Simulation summary

orthorhombic La2Rh2Sb (space group No. 71); PBEsol; lowest zone-center optical phonon frequency (negative if imaginary) 72.04 cm-1; electron-phonon coupling strength λ 0.542; electronic mean free path ℓ at 300 K 3.822 nm
tetragonal Au3Cd2 (space group No. 139), keeping the Au3Ag2 lattice; PBEsol; lowest zone-center optical phonon frequency (negative if imaginary) 48.63 cm-1
orthorhombic platinum monosilicide (space group No. 62), uniaxial strain ∥ [001]: -1%; MACE-MPA-0 (machine-learned potential); lowest zone-center optical phonon frequency (negative if imaginary) 10.90 cm-1
trigonal MgZn3SSe3 (space group No. 156); r2SCAN; lowest zone-center optical phonon frequency (negative if imaginary) 40.80 cm-1; mean high-frequency relative permittivity 5.532; zero-frequency electronic refractive index (directional average) 2.352; optical anisotropy Δn (n_e − n_o) -0.007
tetragonal ZnPd5As (space group No. 123), keeping the MgPd5As lattice; HSE06; lowest zone-center optical phonon frequency (negative if imaginary) 78.12 cm-1
trigonal Cd2ZnS2Te (space group No. 156); PBEsol; lowest zone-center optical phonon frequency (negative if imaginary) 29.29 cm-1
trigonal Ga2AlPAs2 (space group No. 156), (0001) in-plane biaxial strain of -0.75%; r2SCAN; lowest zone-center optical phonon frequency (negative if imaginary) 60.28 cm-1; average lattice thermal conductivity at 300 K 37.80 W/(m·K); lattice thermal conductivity perpendicular to the c axis at 300 K 41.63 W/(m·K); c-axis κ_lat at 300 K 30.13 W/(m·K); κ_l,avg (300 K, no isotope scattering) 38.51 W/(m·K)
orthorhombic SnTaGe2 (space group No. 26); PET-OMat-S (machine-learned potential) (remark: doubtful: it relaxed to a cell whose proportions differ from the given one's by over 8%); lowest zone-center optical phonon frequency (negative if imaginary) -25.51 cm-1
1T-platinum disulphide, [1-100]–[0001] shear strain: +3.38%; rev-vdW-DF2; lowest zone-center optical phonon frequency (negative if imaginary) 291.2 cm-1
tetragonal LiZnPSe4 (space group No. 82); PBEsol; lowest zone-center optical phonon frequency (negative if imaginary) 46.83 cm-1; mean high-frequency relative permittivity 6.319; zero-frequency electronic refractive index (directional average) 2.514
Cu2Al2SeSTe2 (space group C2); PBEsol; lowest zone-center optical phonon frequency (negative if imaginary) 57.02 cm-1
hexagonal Gd2Ni2GeSi (space group No. 187); PBEsol; lowest zone-center optical phonon frequency (negative if imaginary) 76.68 cm-1
monoclinic NaGaAs (space group No. 12), pressurized to 1.5 GPa; PET-MAD-S 1.6 (machine-learned potential); lowest zone-center optical phonon frequency (negative if imaginary) 84.59 cm-1
tetragonal CsK2AsO4 (space group No. 121), pressurized to 5 GPa; r2SCAN; lowest zone-center optical phonon frequency (negative if imaginary) 53.37 cm-1; mean high-frequency relative permittivity 2.676; zero-frequency electronic refractive index (directional average) 1.636; optical anisotropy Δn (n_e − n_o) -0.002
rock-salt YN (space group Fm-3m), +1.5% biaxial strain in the (001) plane, other dimensions held; PBEsol; lowest zone-center optical phonon frequency (negative if imaginary) 136.1 cm-1
orthorhombic Ag10PtAu (space group No. 69), (100) in-plane biaxial strain of +1.5%; r2SCAN; lowest zone-center optical phonon frequency (negative if imaginary) 39.84 cm-1